1. SrHfO3 perovskite with 2 Na on Sr sites and 1 oxygen vacancy per 8 f.u., most stable of the arrangements considered, mechanically free, symmetry Pm: HSE06 on r2SCAN+rVV10 geometries (remark: not checked against measurements) calculated E_gap 4.27 eV
2. monoclinic (P21/c) HfO2 with K on 6.25% of the cation sites and compensating vacancies on 4.69% of the O sites, stress-free, one quasi-random Hf30K2O61 cell: DFT (PBEsol) (remark: not checked against measurements) calculated E_gap (counting any defect levels) 3.68 eV